Simulation summary

## TiNb4Mo3 (No. 47)
r2SCAN meta-GGA results
formation energy from the elements: -0.09 eV per atom

## LaIn3N4 (Cm), temperature: 300
Boltzmann equation in PET-MAD, on a structure that the potential relaxed and DFT didn't results
off-diagonal share of the lattice thermal conductivity at room temperature in an MLIP-based BTE calculation: 0.00 %
τ_4ph⁻¹/τ_tot⁻¹ for heat-carrying phonons at room temperature (machine-learned potential, Boltzmann equation): 5.0 %
MLIP-BTE mean free path Λ50 at 50% thermal conductivity accumulation at room temperature: 45.5 nm
lattice contribution to the a-axis thermal conductivity at room temperature (MLFF + BTE): 18.10 W/(m K)
b-axis lattice thermal conductivity at room temperature (machine-learned interatomic potential, phonon BTE): 23.52 W/(m K)
κL,c(300 K) from MLIP + phonon BTE: 15.33 W/(m K)

## Ca2PbSiN4 (No. 121)
r2SCAN meta-GGA results
net magnetization: 0.00 Bohr magnetons per atom

## Mo2CoBe3 (No. 194)
r2SCAN meta-GGA results
bulk modulus B: 213 GPa

## Rb2MoO4 (C2/m)
r2SCANh results
remark: without LO-TO splitting
ω_max(Γ): 925 cm-1

## Nd2Mg (No. 63)
r2SCAN+rVV10 results
remark: 4f levels left out
computed E_gap: 0.00 eV

## LaPt3Si (No. 99)
linear response in PBEsol results
electron-phonon coupling strength: 0.52

## chalcopyrite MgSiAs2
HSEsol, of the electrons alone, at long wavelengths results
Δn: 0.052
refractive index: 2.925

## Bi2Se (P-3m1)
Meep, on r2SCAN+D4 results
extinction ratio of the wire grid at 193 nm: 2.7 dB
wire-grid transmittance T at λ = 193 nm: 16 %

## Ca5Ge2N6 (C2/c), (112) surface
r2SCAN meta-GGA results
surface energy per unit area: 1.12 J/m²

## rutile TiO2, gap: own, wavelength: 633, pitch: 285, height: 316
Meep, on r2SCAN results
flat-lens zone efficiency η under 633 nm illumination: 79.9 %

## Y2Al2Sn3 (No. 12)
r2SCAN, Reuss's bound at 300 K results
BR (300 K, r2SCAN): 72.9 GPa